PBE+D3(BJ) gives MgZnNI (R3m) (at 8 GPa) (remark: doubtful: so small a gap may close between the k-points) a computed E_gap of 0.0 eV.